First-principles data

* methylated amorphous SiO₂ as a model for SiOCH, with 2.8 Si–CH₃ nm⁻² and 1.4 OH nm⁻², reaction O-H* + BuCN → O-(BuCN·H)* (BuCN = pentanenitrile), A = 1.45 nm² per cell: r2SCAN+rVV10 (remark: this method missed its lab check on barriers; one patch of a glass that a learned potential made; the slab may have a lower form) surface reaction barrier starting from the adsorbed state 2.13 eV, ΔE_TS (vs. separated reactants) 1.23 eV
* amorphous InGaZnO_x (In/Ga/Zn molar ratio 2/2/1), O atom (bonded to 1 In, 1 Ga and 1 Zn; 3.23 Å from the defect) at interstitial H (charge +1; as a hydroxyl; nearest metals Ga at 2.3 Å, Ga at 2.5 Å, Ga at 2.6 Å, In at 2.7 Å and In at 3.5 Å): r²SCAN (remark: such values missed their lab check; a learned potential made the glass; includes a lasting rearrangement of the glass) NQCC C_Q for ¹⁷O 6.27 MHz, electric field gradient asymmetry parameter 0.34
* electron-impact cracking of MnO₃ gas to MnO₂⁺ + O + 2e⁻: ωB97M-V//ωB97X-D3(BJ) (remark: not checked against measurements; unsure, as CCSD(T) disagrees; the double hybrid and the other functionals disagree; a ground state's spin is unsure) 0 K thermochemical threshold energy 13.77 eV
* one Rh atom on free-standing pristine monolayer h-BN, at 4% biaxial tension: r2SCAN+rVV10 (remark: this method missed its lab check) E_bind at the most favourable binding site, free-atom reference, positive when bound 1.31 eV, penetration transition-state energy vs. free atom 3.50 eV, E_f at the lowest-energy site (μ_Rh = bulk Rh) 4.48 eV, energy relative to bulk Rh at the transition state for passing through 9.29 eV
* S replacing Si at the (114)[11̄0] STGB in C11b WSi₂, 0.82 nm² per solute atom: r²SCAN (remark: not checked against measurements) change in Griffith work of interfacial separation per solute atom (Rice-Wang, negative if embrittling), solute kept at the site where cleavage finds it -1.33 eV, ΔW_sep (solute at its as-cleaved surface site) -0.26 J/m², surface segregation energy from a substitutional site in bulk WSi₂, solute left at its as-cleaved site (negative if bound) -2.91 eV
* gas-phase reaction SiH3(NiPr2) + H2O → SiH3(OH) + HNiPr2: transition-state theory on ωB97M-V//PBE0-D3(BJ) (remark: not checked against measurements; the barrier from the reactants' complex may be much higher) log10 of the pseudo-first-order rate coefficient (s⁻¹) at 200 °C under 100 Pa of the co-reactant -6.5, log10 of the pseudo-first-order rate coefficient (s⁻¹) at 300 °C under 100 Pa of the co-reactant -5.1, log10 of the pseudo-first-order rate coefficient (s⁻¹) at 400 °C under 100 Pa of the co-reactant -4.1
* aqueous cleavage of the In-O bond of In(OH)2(H2O)-OGa(OH)2(H2O) (a cluster model of an oxide of In, Ga, Zn or Sn, such as IGZO or ITO) by HF with H3O⁺, with 3 extra waters treated explicitly, 1 mol L⁻¹ preassembled etchant, metal first coordinates the incoming group: LC-ωPBE-D3(BJ)/SMD//B3LYP-D4 (remark: this method missed its lab check; the metal has fewer neighbors than in many solids, so may react far more easily than its film; the metal may hold too few waters; ωB97M-V's barriers on metals are below measured ones; forms with a further bridge, which can be much lower, were left out) Gibbs free energy of activation ΔG‡ at 25 °C for the greatest climb from the reactants or any previously reached minimum 52.4 kJ mol⁻¹, log10 of the per-bond transition state theory rate in s⁻¹ at 25 °C with 1 M preformed etchant complex 3.6
* splitting of the silicon–fluorine bond of Si(SiH₃)₃–F (a cluster mimicking silicon etched with a halogen) by solvent water with assistance from HF, extra explicit waters: 3, etchant: 1 M, mechanism: associative: ωB97M-V/SMD//B3LYP-D4 (remark: this method missed its lab check) Gibbs free energy of association of the separated reactants into the reactant complex at 25 °C 26.3 kJ mol⁻¹, Gibbs free energy of the intermediate (adduct) relative to the separated reactants at 25 °C 44.1 kJ mol⁻¹, ΔG(TS2, Si–F cleavage + H transfer) vs. separated reactants at 25 °C 68.3 kJ mol⁻¹, free energy of the product complex with respect to the isolated reactants at 25 °C 47.5 kJ mol⁻¹
* Si(100) (2×1) reconstructed surface with every dimer atom capped by one H, reaction Si-H* + Ru(cymene)(chd) → Si-Ru(cymene)(chd·H)* (Ru(cymene)(chd) = (1,3-cyclohexadiene)(p-cymene)ruthenium), 1.18 nm² supercell, gas pressure 10 Pa: transition-state theory on HSE06-D3(BJ)//r2SCAN+rVV10 (remark: r2SCAN+rVV10 missed its lab check on sticking probabilities; a lower path may exist; the path runs on past a lower product; the saddle covers only part of the step; with estimated vibrations) log10 of the backward rate constant (s⁻¹) at 250 °C -3.4
* cod adsorbed on Ru(0001), cod: 1,5-cyclooctadiene: detailed balance with unit sticking on r2SCAN+rVV10//rev-vdW-DF2 (remark: the same calculation in rev-vdW-DF2 missed its lab check on binding energies) log10 of the desorption rate constant in s⁻¹ at 200 °C -12.5, log10 of the desorption rate constant in s⁻¹ at 300 °C -7.0, log10 of the desorption rate constant in s⁻¹ at 400 °C -3.1
* monoclinic HfO2 [P21/c], W on Hf's site, net spin 2 μB at charge 0 and 3 μB at charge -1: r²SCAN (remark: the host also self-traps holes; such values missed their lab check) PL FWHM (0 K, hole capture, initial charge -1) 0.49 eV
* gas-phase reaction Al(C2H5)2(hfac) → AlH(C2H5)(hfac) + C2H4, hfac: hexafluoroacetylacetonate: r2SCAN+rVV10//PBE0-D3(BJ) (remark: not checked against measurements) reaction enthalpy at 298 K 132.5 kJ mol⁻¹
* isolated neutral Li–Hf atom pair, state: lowest found, energy reference: free atoms: scalar-relativistic CCSD(T) (remark: not checked against measurements) two-body interaction energy at 0.125 Å separation 9115.2 eV, two-body interaction energy at 0.15 Å separation 6515.7 eV, two-body interaction energy at 0.2 Å separation 3605.5 eV, two-body interaction energy at 0.25 Å separation 2177.1 eV, two-body interaction energy at 0.3 Å separation 1413.2 eV, two-body interaction energy at 0.35 Å separation 964.2 eV
* cubic C (carbon) [Fd3̄m], W(C) defect, most favourable atomic arrangement for each defect charge: DD-r2SCAN principal value of the isotropic elastic dipole tensor, P, for q = 0 (positive = expansive) 44.7 eV
* amorphous In2O3, O atom (bonded to 4 In at 2.11 to 2.35 Å), defect-free, quenched sample 4: HSE06 on r2SCAN geometries (remark: such values missed their lab check; a learned potential made the glass) NQCC C_Q for ¹⁷O 3.31 MHz
* the gas-phase insertion WF6 + SiH2 → W(SiH2F)F5: CCSD(T)//ωB97X-D3(BJ) (remark: the same calculation in ωB97M-V missed its lab check on transition metals' reaction enthalpies) enthalpy of reaction at 298 K -195.7 kJ mol⁻¹
* isolated Al(ads) at step B (triangular microfacet) of Cu(111): r2SCAN+rVV10 (remark: this method missed its lab check on metal adatoms; the adatom is metastable, as it's lower once it enters or rearranges the surface) adsorption energy at the step foot, relative to the free atom (negative = bound) -4.278 eV
* bare Ir(111) surface, N atom (in C2H6N; bonded to 2 C, and to Ir of the surface) of reacted ZrCp(NMe2)3 (split into C9H17N2Zr (on Ir) and C2H6N (on Ir)), θ = 0.98 nm⁻²: r2SCAN ΔSCF on r2SCAN+rVV10 geometries (remark: its lab check passed, but had no case like this; other products may be lower) N 1s BE (vs. E_F, one-point calibration to experiment) 397.52 eV
* a-Si₃N₄ surface bearing 4.3 NH₂ groups and 4.3 NH groups per nm², reaction [C5HF6O2]* + HfCl4 → Cl* + [C5HF6O2]HfCl3 at a full inhibitor layer of hexafluoroacetylacetone (enol) (bound by Hhfac + NH2* → C5HO2F6* + NH3; 1.7 per nm²), 1.16 nm² supercell, gas pressure 10 Pa: transition-state theory on HSE06-D3(BJ)//r2SCAN+rVV10 (remark: not checked against measurements; its edge-sharing tetrahedra may be unusually reactive; one patch of a glass that a learned potential made; the slab has a lower form; with estimated vibrations) log10(r_net / s⁻¹) per site at 150 °C, competing reactions neglected -14.2, log10(r_net / s⁻¹) per site at 250 °C, competing reactions neglected -11.7, log10(r_net / s⁻¹) per site at 350 °C, competing reactions neglected -9.9
* 180° domain wall on (100) in ferroelectric orthorhombic Pca2_1 HfO₂ with Nb substituted for Hf at the wall, tetragonal order parameter of equal sign on both sides, polar layers in registry, charge q = +1, defect at (0, 0, 0) referred to the nonpolar parent cell, 51 Å² of wall per defect, wall moves by O shifting within its tetrahedral cation cage: r2SCAN+rVV10 (remark: not checked against measurements; depends on the cell's width) barrier to domain-wall motion in the defect-free reference, same wall area 0.308 eV
* amorphous InGaZnO4, O atom (bonded to 2 In and 2 Zn; 2.93 Å from the defect) at interstitial H (charge -1; as a hydroxyl; nearest metals Zn at 2.4 Å, Zn at 2.4 Å, Zn at 2.4 Å, Zn at 2.9 Å and Zn at 3.0 Å): LAK on r2SCAN geometries (remark: such values missed their lab check; a learned potential made the glass; metals trap two of the electrons, and in HSE06 such forms are almost never as stable as charge +1; includes a lasting rearrangement of the glass; the sign means little, as η is near 1) NQCC C_Q for ¹⁷O -3.42 MHz
* interstitial O₂ in a-InGaZnO with In:Ga:Zn = 3:2:1, charge -1, as a superoxide ion, with O bonded to Zn at 2.17 Å, and O bonded to In at 2.31 Å: r²SCAN (remark: a learned potential made the glass) O–O bond length 1.334 Å, highest harmonic frequency from a partial Hessian of the defect atoms only 1157 cm-1, average Bader charge of those O atoms -0.41 e
* gaseous Cu(allyl), name: (allyl)copper: B2GP-PLYP-D3(BJ)//ωB97X-D3(BJ) (remark: not checked against measurements) vertical ionization potential 7.87 eV, adiabatic ionization energy 7.38 eV, E(neutral) − E(anion) with both at the neutral equilibrium geometry 0.52 eV, adiabatic electron affinity including structural rearrangement of the anion 0.58 eV, vertical detachment energy of the isomerized anion 0.63 eV
* aqueous oxidation of the Si-Si bond of SiH3-SiH3 (a cluster model of silicon) by H2SO5, extra explicit H2O: 3, etchant: 1 M and preassociated, oxidation: single-step: PBE0-D3(BJ)/SMD//B3LYP-D4 (remark: this method missed its lab check; the change with temperature is unreliable) log10 of the per-bond transition state theory rate in s⁻¹ at 80 °C with 1 M preformed etchant complex -5.4, log10 of the per-bond transition state theory rate in s⁻¹ at 130 °C with 1 M preformed etchant complex -4.0
* interstitial H in amorphous In-Ga-Zn oxide (In:Ga:Zn = 1:3:6), 154-atom sample no. 5: HISS (remark: a learned potential made the glass; the activation energy is too high, to judge by measurements; the highest saddle's energy is only estimated) long-range migration barrier from the lowest-energy site, charge state +1 1.63 eV
* a-ZrO₂, reaction Zr-O + H2O → Zr-OH + H-O of one molecule with one Zr-O bond, for one 2.01 Å Zr–O bond chosen for its low-energy transition state, attacked Zr coordinated by 7 O, leaving O by 2 Zr, Zr–O–Zr angle 150°: r2SCAN+rVV10 (remark: a learned potential made the glass; other bonds change too; the molecule falls apart with next to no barrier; the attacked bond doesn't fully break) ZPVE contribution to the reaction energy ΔE_r (w.r.t. the gas-phase reactant and guest-free glass) 0.12 eV
* reaction Ti(N(CH3)2)2Cl* → Ti(N(CH3)2)2* + Cl* on Si-terminated C49-TiSi2(021) (axes a < c < b): r2SCAN+rVV10//rev-vdW-DF2 (remark: the same calculation in rev-vdW-DF2 missed its lab check) energy barrier for the surface reaction from the adsorbed initial state 0.62 eV
* gas-phase dissociation TiF4(py) → TiF3(py) + F, py: pyridine: r2SCAN-D4//ωB97X-D3(BJ) (remark: not checked against measurements) bond dissociation energy D_0 5.62 eV
* CHCC* on Mo(110): rev-vdW-DF2 Bader charge on the adsorbate (net) -1.76 e, work function change upon adsorption at one adsorbate per 1.12 nm² -0.09 eV, top harmonic vibrational frequency of the adsorbed species 2984 cm-1
* 1.85 at.% Al-substituted Ge (Fd-3m, impurity density 8.1×10²⁰ cm⁻³), non-SOC calculation, ordered array of neutral impurities, host at its undoped r2SCAN lattice constants, conduction band edge defined at L: r²SCAN (remark: not checked against measurements) E_VBM − E_F 0.351 eV, ε_c − ε_F 0.788 eV
* H at the coincidence interface of Rh(111) with two sheets of graphene, one solute atom per 0.81 nm², matched at 13:16 surface cells, rotated by 13.9°, graphene strained by -1.6% and -1.6%: RPBE+D4 (remark: the same calculation in r2SCAN missed its lab check; an idealized interface, with no sites tried inside the graphene) change in work of separation per solute atom (Rice-Wang model, solute left on the graphene surface, negative for embrittlement) 1.81 eV
* cubic CdTe (cadmium telluride) [F4̄3m], stretched along [111], otherwise unconstrained: r²SCAN [11̄0] lateral strain at a longitudinal tensile strain of 15% -2.8 %, [11̄0] lateral strain at a longitudinal tensile strain of 15.7% -2.8 %, [11̄0] lateral strain at a longitudinal tensile strain of 16.2% -2.8 %, [11̄0] lateral strain at a longitudinal tensile strain of 16.9% -2.7 %, [11̄0] lateral strain at a longitudinal tensile strain of 17.5% -2.6 %